Computed values

In2NP (P3m1, #156), P3m1 order with 38% unlike pairs
functional: DFT-PBEsol
ΔEf: 0.04 eV/atom

ScInAl2N4 (P4/mmm, #123)
functional: DFT-PBEsol
C33: 374.3 GPa
C44: 187.7 GPa
VRH Poisson's ratio: 0.220
polycrystalline P-wave velocity: 8.821 km s⁻¹
shear sound speed (polycrystalline): 5.287 km s⁻¹
elastic Debye temperature θD: 798.7 K

PdTe (F-43m, #216)
functional: DFT-r2SCAN
density of states within about 0.2 eV of the Fermi energy: 0.796 states/eV per atom
average vF: 7.558 10⁵ m/s
shear modulus (VRH average): 2.52 GPa
Hill-averaged Young's modulus: 7.47 GPa
relative total energy (P63/mmc phase taken as zero): 189.5 meV per atom
VRH Poisson's ratio: 0.484

Cs2PdTe2 (Immm)
functional: vdW-DF
remark: doubtful: it includes the strain energy of another functional's geometry
ΔEf: -0.93 eV/atom